First-principles data

| Crystal | Symmetry | Case | Functional | Remark | Result | measured |
|---|---|---|---|---|---|---|
| monoclinic BiScLi2S4 | C2/m | - | mBJ | - | calculated direct gap Eg,dir 2.230 eV | - |
| SnSSe | - | 2D sheet | HSE06 | doubtful | ionisation energy 6.53 eV | - |
| monoclinic W3Al | P2/m | - | PBEsol | - | electronic density of states near the Fermi level (within about 0.2 eV) 0.649 states/eV per atom; average vF 3.940 10⁵ m/s | - |
| monoclinic TiZrSi4 | C2/m | under biaxial strain of +1% in the (010) plane | PET-MAD-S 1.6 (machine-learned potential) | - | volume 15.7 A^3/atom | - |
| Mo2S3Se | P21/m | +2.4% biaxial strain in the (001) plane | r2SCAN+D3(BJ) | - | volume 19.3 A^3/atom | - |
| WSSe | - | 2D sheet | PBE | doubtful | CBM depth below vacuum 3.36 eV | - |
| lead selenide | - | 2D sheet, using the SnSe cell parameters | HSE06 | - | calculated band-gap energy 1.53 eV | - |
| wurtzite cadmium sulphide | P6_3mc | - | PBE | - | lattice parameter a 4.200 Å; lattice parameter c 6.827 Å; density ρ 4.602 g/cm³; average distance from each atom to its closest neighbor 2.566 Å; shortest bond length from Cd to its first coordination sphere 2.566 Å; distance from Cd to its farthest first-shell neighbor 2.574 Å | a = 5.83 Å, density = 4.826 g/cm³ (hexagonal, single crystal, 298 K) |
| hexagonal BiAu2 | P6_3/mmc | under an applied pressure of 1 GPa | PBEsol | - | electronic density of states near the Fermi level (within about 0.2 eV) 0.359 states/eV per atom | - |
| WC-type NbN | P-6m2 | +1% biaxial strain in the (0001) plane | PBE | - | electronic density of states near the Fermi level (within about 0.2 eV) 0.121 states/eV per atom; E_strain 4.498 meV/atom; avg. in-plane stress (+ = tension) 7.033 GPa | - |
| tetragonal Sn2SSe | P4/mmm | uniaxial [100] strain of +1.6% | PBE | - | lowest zone-center optical phonon frequency (negative if imaginary) -98.41 cm⁻¹ | - |
| monoclinic SnIn2Au3 | C2/m | - | PET-OMat-S (machine-learned potential) | without LO-TO splitting | ω_max(Γ) 147 cm⁻¹ | - |